Crystal & Symmetry & System & Functional & Remark & Result \\
\hline
InAs & F-43m & antiphase boundary on (110), after sliding sideways from the ideal structure, under 3% compressive strain along the plane's normal, counting the work against that constant stress & PBEsol on r²SCAN geometries & not checked against measurements & fault energy per unit area 373 mJ/m² \\
aluminum nitride (AlN) & P6$_3$mc & I2-type BSF on (0001), in a short supercell & r²SCAN & this method missed its lab check on alloys & fault energy per unit area 206 mJ/m² \\
cadmium telluride (CdTe) & F$\bar{4}$3m & intrinsic-type stacking fault on the (111) plane, with 2×10²⁰ free electrons per cm³ & PBEsol on r²SCAN geometries & not checked against measurements & fault energy per unit area 13.2 mJ/m² \\
silicon (Si) & P6$_3$/mmc & prism-plane stacking fault with (11$\bar{2}$0) fault plane, with a shift of 1/2[1-101] & r²SCAN & not checked against measurements & fault energy per unit area 585 mJ/m² \\
gallium nitride (GaN) & P6$_3$mc & IDB* configuration of the (10$\bar{1}$0) inversion domain boundary, under 2% compressive biaxial strain in the plane & r²SCAN & not checked against measurements & fault energy per unit area 402 mJ/m² \\
titanium aluminide (TiAl) & P4/mmm & intrinsic superlattice stacking fault (S-ISF) on (111), with a shift of 1/6[11-2], under 2% tensile biaxial strain in the plane & RPBE on r²SCAN geometries & the same calculation in r2SCAN missed its lab check & fault energy per unit area 151 mJ/m² \\
beryllium (Be) & P6$_3$/mmc & intrinsic I$_1$ fault on the (0001) plane & RPBE on r²SCAN geometries & not checked against measurements & fault energy per unit area 230 mJ/m² \\
the intrinsic stacking fault on (111) in a random zinc-blende InP0.25As0.75 alloy & - & without segregation & PBEsol on r²SCAN geometries & the same calculation in r2SCAN missed its lab check & stacking fault energy 26.8 mJ/m² \\
lead (Pb) & Fm$\bar{3}$m & extrinsic stacking fault (ESF) on (111) & r²SCAN & not checked against measurements & fault energy per unit area 62.5 mJ/m²; unrelaxed fault energy 72.6 mJ/m² \\
silicon carbide (SiC) & P6$_3$mc & (6,2) DSSF on (0001), 4H polytype, Zhdanov numbers counted towards the Si face & r²SCAN & not checked against measurements & fault energy per unit area -0.1 mJ/m² \\
Ni3Si & Pm-3m & coherent twin boundary on (111) & RPBE on r²SCAN geometries & not checked against measurements & fault energy per unit area 220 mJ/m² \\
zirconium (Zr) & P6$_3$/mmc & intrinsic I$_1$ fault on the (0001) plane & PBEsol on r²SCAN geometries & not checked against measurements & fault energy per unit area 157 mJ/m² \\
lead sulfide (PbS) & Fm$\bar{3}$m & (111) coherent twin boundary with a cation twin plane & HSE06 on r²SCAN geometries & not checked against measurements & fault energy per unit area 205 mJ/m² \\
CuAu & P4/mmm & superlattice intrinsic stacking fault on (111), with a shift of 1/6[11-2], after sliding sideways from the ideal structure & PBEsol on r²SCAN geometries & the same calculation in r2SCAN missed its lab check & fault energy per unit area -11.6 mJ/m² \\
BN & F-43m & antiphase boundary on (110), after sliding sideways from the ideal structure, with 2×10²⁰ free electrons per cm³ & PBEsol on r²SCAN geometries & not checked against measurements & fault energy per unit area 5815 mJ/m² \\
indium phosphide (InP) & F$\bar{4}$3m & intrinsic-type stacking fault on the (111) plane, under 3% tensile strain along the plane's normal, counting the work against that constant stress & HSE06 on r²SCAN geometries & not checked against measurements & fault energy per unit area 13.2 mJ/m² \\